DFT results

Hf2Ti4NiSb in Pm (-0.8% biaxial strain in the (100) plane) was studied in HSE06, where its calculated band gap equals 0.00 eV.
ordered Ga0.8Al0.2P in R3m (+2.4% biaxial strain in the (0001) plane) was studied in HSE06, where its calculated band gap equals 2.07 eV.
SrTe3 in P-421m (at 0.5 GPa) was studied in HSE06, where its calculated band gap equals 1.23 eV.
Ge2S5 in C2/m was studied in r2SCAN0, where its calculated band gap equals 2.64 eV.
Y2MnZrS6 in R3 (+1.6% biaxial strain in the (10-10) plane) was studied in r²SCAN, where its calculated band gap equals 1.72 eV.
NiCo4Ge2 in R-3m (+0.75% biaxial strain in the (0001) plane) was studied in r²SCAN, where its calculated band gap equals 0.00 eV.
LiCu2AgZrSe4 in P-42m was studied in HSE06, where its calculated band gap equals 2.45 eV.
Within HSE06, LaIr2In2 in I4/mmm is found to have a calculated band gap of 0.00 eV.
Cu2ZnTiS2Se2 in Fmm2 was studied in HSE06, where its calculated band gap equals 1.34 eV.
Within DD-RSH-CAM, C11H17NO3 in P1 (at 2 GPa) is found to have a calculated band gap of 7.62 eV.
Ca3LaPd4 in P4/mmm was studied in r²SCAN, where its calculated band gap equals 0.00 eV.
Within GW (G₀W₀@r2SCAN), Mg3BN3 (magnesium boronitride) in P4/mmm is found to have a calculated band gap of 1.74 eV.
MnGe4S5 in I4 (spins alternating (001) planes) was studied in PBEsol, where its calculated band gap equals 0.22 eV.
In the lab, unstrained Nb (Im-3m) shows a band gap of 0 eV (a metal, no gap). Within HSE06, bcc columbium (-0.8% biaxial strain in the (110) plane) is found to have a calculated band gap of 0.00 eV.
Within r²SCAN, V4TiC5 in R-3m (at 6 GPa) is found to have a calculated band gap of 0.00 eV.
Ba2MnP2O8 in C2/m (+1.6% biaxial strain in the (001) plane, other dimensions held) was studied in HSE06, where its calculated band gap equals 3.65 eV.
HfTiCoIn in P4mm (-2% uniaxial strain along [110]) was studied in SOGGA, where its calculated band gap equals 0.00 eV.
Within evGW0@r2SCAN, Cs5AgO2Te in P4/mmm is found to have a calculated band gap of 2.33 eV.
Within HSE12, YZrN2 in P4/mmm is found to have a calculated band gap of 0.00 eV.
Within PBEsol, ordered Cs2AgP0.5As0.5 in Amm2 is found to have a calculated band gap of 0.90 eV.
Within HISS, ZrSnSSe3 in Cm (+1.6% biaxial strain in the (100) plane) (remark: doubtful) is found to have a calculated band gap of 0.57 eV.
Ge2S3H2 in R-3 (-0.75% biaxial strain in the (0001) plane) was studied in LDA, where its calculated band gap equals 2.34 eV.
PbLaBiZrO6 in R3 was studied in mBJ, where its calculated band gap equals 3.73 eV.
Within HSE06, Pb4MnSe2Te3 in I4mm (-2.4% biaxial strain in the (001) plane) (remark: not the ground state) is found to have a calculated band gap of 0.68 eV.